Computed values

Compound  Symmetry  System  Functional  Remark  Result
rearranged form of amorphous Ta2O5 with OH, after adsorbing 6.3 HCl per nm²  -  removal of one surface atom as H2O(g), 1.27 nm² cell  rev-vdW-DF2//r²SCAN+rVV10  not checked against measurements; a rebuilt layer, which a real surface needn't reach; an upper bound; one patch of a glass that a learned potential made; the starting surface has a lower form  lowest-energy removal cost among the sites examined, any ligands taken off the surface 0.61 eV
gaseous Pt(MeCp)HMe2  -  name: hydridodimethyl(methylcyclopentadienyl)platinum  ωB97M-V//ωB97X-D3(BJ)  -  C 2p character of the orbital vacated on vertical ionization 62 %; Pt 5d character of the orbital vacated on vertical ionization 24 %; H 1s character of the orbital vacated on vertical ionization 12 %; RMS radius of the orbital vacated by vertical ionization 2.0 Å
ordered Hf0.5Zr0.5O2  Pc  Al_Hf-Ga_Hf associate, polar orthorhombic phase, Hf and Zr in alternate (001) planes, charge -1, spin 1/2, about C1 symmetry, nucleus: Zr with 7 O at 2.05 to 2.34 Å, 3.5 Å from the atom with the most spin  r²SCAN on HSE06 geometries  this charge is never the stable one; the isotropic part is numerically unsure by about 3 MHz; the isotropic part lacks core polarization; in a test radical the isotropic part was over 25% off the all-electron value  ⁹¹Zr Fermi contact term A_iso 3.24 MHz
4H-SiC  -  defect pair of a S atom occupying a C lattice site and a vanadium atom occupying a Si lattice site, 4H polytype, charge 0, spin 3/2, on the quasi-cubic site of C and the quasi-cubic site of Si, about Cs symmetry, nucleus: V with 4 C at 2.02 to 2.49 Å and 1 S at 2.30 Å, part of the defect and with the most spin  DD-PBE0 on HSE06 geometries  transition-metal guests' couplings missed their lab check; the orbital term is left out, and may be large  Fermi contact contribution to the ⁵¹V hyperfine coupling -68.2 MHz; ⁵¹V anisotropic hyperfine coupling constant b (A_∥ = A_iso + 2b) -7.42 MHz
amorphous In-Ga-O with In:Ga = 3:1  -  H atom (of a hydroxyl; nearest O at 0.984 and 2.61 Å; its O has Ga at 1.95 Å (which has 6 O), In at 2.18 Å (6 O); H at 1.48 Å) at two interstitial H from a split H2 (charge 0; as one H on metal and a hydroxyl; the metals nearest to either H are In at 1.9 Å, In at 2.4 Å, Ga at 2.4 Å, In at 2.5 Å and In at 2.9 Å)  HSE06 on r²SCAN geometries  such values missed their lab check, which had only other elements; a learned potential made the glass  C_Q(²H) 0.242 MHz; EFG asymmetry parameter η 0.11
acid hydrolysis of the Cd–S bond in the CdS cluster model Cd(OH)(H2O)2-SH by aqueous H3O⁺  -  hydrolysis in 1 M etchant with 3 extra explicit solvent waters  LC-ωPBE-D3(BJ)/SMD//B3LYP-D4  this method missed its lab check; the change with temperature is unreliable; the metal has fewer neighbors than in many solids, so may react far more easily than its film; the metal may hold too few waters; ωB97M-V's barriers on metals are below measured ones  log₁₀(k_TST/s⁻¹) per bond (80 °C, [etchant] = 1 M) 4.6; log₁₀(k_TST/s⁻¹) per bond (160 °C, [etchant] = 1 M) 6.1
the reaction CH3OH* → CH3O* + H* on Mo(321) precovered with 3.6 N(CH3)2 per nm²  -  1.11 nm² cell  harmonic transition-state theory on rev-vdW-DF2  this method missed its lab check on clean surfaces' barriers; any barrier to entering the layer is left out  log10 γ (reaction probability per gas-phase collision with the surface, no blocking by the layer, 300 °C) -2.0
non-crystalline In–Ga–Zn oxide with [In]:[Ga]:[Zn] = 2:1:3  -  In atom (bonded to 5 O at 2.07 to 2.24 Å), quenched sample no. 4, free of defects  r2SCAN  such values missed their lab check, which had only other elements; a learned potential made the glass  ¹¹⁵In nuclear quadrupole coupling constant (C_Q) 241 MHz; EFG asymmetry parameter η 0.61
α-Al2O3  -  N_O-Zn_Al associate, most stable geometry for each charge state  r2SCAN  the supercell may bias an open shell's anisotropy; not checked against measurements  biaxial strain coefficient of the formation energy ((001) plane, tensile strain positive) in charge state -1, Fermi energy at the valence-band maximum -293 meV/%; minimum ∂E_form/∂ε over orientations, uniaxial tension along [100] with lateral relaxation, charge state -1, Fermi level at E_v -104 meV/%; max ∂E_form/∂ε for [100] uniaxial stress, tension positive, maximum taken over orientations, charge state q = -1, ε_F = VBM -102 meV/%
amorphous In-Zn-O with In:Zn = 1:1  -  O atom (neighbours Zn at 2.05 Å (which has 4 O), In at 2.12 Å (6 O), In at 2.15 Å (5 O), In at 2.31 Å (7 O)), quenched, defect-free, sample ID 7, 1 eV broadening applied, energy calibrant: measured ZnO peak  r²SCAN with half a core hole  not checked against measurements; a learned potential made the glass  oxygen K-edge photoabsorption cross section at peak 1 of 4 0.98 Mb; O K-edge absorption cross section at the 2nd of 4 peaks 0.86 Mb; O K-edge absorption cross section at the 3rd of 4 peaks 0.86 Mb; O K-edge XAS peak cross-section (peak 4 of 4) 0.42 Mb
a-Ir60Ta15N25  -  melt-quench model  LDA on PBEsol geometries  its elements have begun to separate, so it may depend on the cell's size; a learned potential made the glass  total DOS per atom at the Fermi energy 0.67 states/(eV atom)
bare Pt(111) surface  -  surface Pt atom (bonded to 9 Pt, and to Hf of the adsorbate; 0.1 Å above the adsorbate-free surface's top heavy atom) beside intact adsorbed HfCl4, coverage 0.94 × 10¹⁴ cm⁻²  r²SCAN+rVV10  -  smallest bond length d(Pt–Pt) 2.71 Å; Pt-Pt bond length (max) 2.93 Å; Pt(surface)-Hf(adsorbate) bond distance 2.52 Å